B2GP-PLYP-D3(BJ)//ωB97X-D3(BJ) run on gas-phase dissociative electron attachment e⁻ + SiMeCl → SiCl + CH3⁻ (remark: not checked against measurements) finished: thermodynamic threshold energy at 0 K = 3.09 eV